Q: What does PET-MAD-S 1.6 (machine-learned potential) give for Zr₂InS (space group R3m) (remark: doubtful: it relaxed to a cell whose proportions differ from the given one's by over 8%)?
A: The G_VRH is 43.01 GPa, the modulus of elasticity (Hill average) is 114.5 GPa, the elastic tensor component C11 is 157.6 GPa, the elastic tensor component C12 is 86.70 GPa, the elastic tensor component C13 is 93.66 GPa and the elastic tensor component C33 is 154.8 GPa.

Q: What does PBEsol on HSE06 bands + spin-orbit coupling give for In2GaP3 (space group I-4m2)?
A: The 300 K electron mobility averaged over x, y and z is 3159 cm²/Vs, the basal-plane component of the electron mobility tensor at room temperature is 3256 cm²/Vs, the electron mobility μ_e in the c direction at room temperature is 2964 cm²/Vs, the Tr(μ_h)/3 at room temperature is 243.6 cm²/Vs, the hole mobility perpendicular to the c axis at room temperature is 260.8 cm²/Vs and the out-of-plane (c-axis) hole mobility at room temperature is 209.4 cm²/Vs.

Q: What does WC give for In₅N₂PAs₂ (space group Imm2)?
A: The electronic density of states near the Fermi level (within about 0.4 eV) is 0.052 states/eV per atom.

Task: estimate the DFT (PBEsol) result for CoNiCuAl2 (space group P3m1) (+4.5% shear strain between [0001] and [1-100]).
Answer: minimum optical phonon frequency ω_min at the Γ point (imaginary modes negative) 136.3 1/cm